Computed values

CaVO3 [Cmcm]
functional: PBEsol
remark: doubtful: two programs disagree under PBEsol
largest spin moment on one atom: 0.756 μB

rhombohedral Ni2ZrTiO6 [R3]
functional: PBEsol+SOC
largest spin moment on one atom: 1.531 μB
largest orbital moment on one atom, in size: 0.152 μB

MgMnC2O6 [R-3], -1.5% biaxial strain in the (10-10) plane
functional: r²SCAN+rVV10
largest spin moment on one atom: 4.441 μB

SrVP2O8 [C2/m]
functional: r²SCAN
largest spin moment on one atom: 0.861 μB